Simulation summary

Formula	Symmetry	Functional	Result
AuCuNa2F8	P-1, no. 2	r²SCAN with spin–orbit coupling	valence-band spin-splitting energy 0.00 meV; linear spin-splitting coefficient for holes 0.00 eV Å; conduction-band spin splitting 0.00 meV; k-linear conduction-band spin-splitting coefficient 0.00 eV Å
RhMgSr4	C2/c, no. 15	DFT (r2SCAN)	n(Rh 4d) per atom summed over filled states 9.0; occupied Rh 4d band centre relative to E_F -1.73 eV